Simulation summary

Task: estimate the N12 result for C<sub>2</sub>H<sub>8</sub>AtN [C2/m].
Answer: mean electron mass 0.68 electron masses

Q: What does HSE06 give for CoTa [P4/nmm]?
A: The theoretical band gap is 0.00 eV.

Task: estimate the HSE06 result for Co<sub>3</sub>P (tricobalt phosphide) [I-4] (on the lattice of Mn3P).
Answer: net moment 1.02 μB per atom

Q: What does HSE06 give for C<sub>4</sub>MgN<sub>8</sub>Sn<sub>3</sub> [R-3m]?
A: The bulk modulus is 70 GPa.

Task: estimate the r2SCAN result for Hf4ZrRh [P4/mmm] (+0.5% uniaxial strain along [001]).
Answer: mean transverse strain -0.175 %

Q: What does HSE06+BSE give for Li<sub>3</sub>AsO<sub>4</sub> (lithium orthoarsenate) [P-43n] (+3% biaxial strain in the (001) plane)?
A: The binding energy of the lowest direct exciton is 1.062 eV, the reflectance at 589 nm is 7.824 % and the refractive index at 589 nm is 1.777.

Q: What does HSE06 give for BGa<sub>2</sub>InSb<sub>4</sub> [R3m] (at 1 GPa)?
A: The density of states within about 0.2 eV of the Fermi level is 0.035 states/eV per atom.

Task: estimate the PBEsol result for UNi2Al3 [P6/mmm] (remark: not the ground state).
Answer: lowest optical phonon at the zone centre (negative if imaginary) 117.4 cm⁻¹